Compound & Case & Functional & Remark & Oxygen-17 quadrupolar coupling C_Q [MHz] \\
\hline
non-crystalline InGaZnO4 formed by cooling at 270 kelvin per picosecond & O atom (bonded to 1 In, 1 Ga and 1 Zn at 1.79 to 2.13 Å), defect-free, melt-quenched sample 3 & LAK on r²SCAN geometries & such values missed their lab check; a learned potential made the glass & 4.54 \\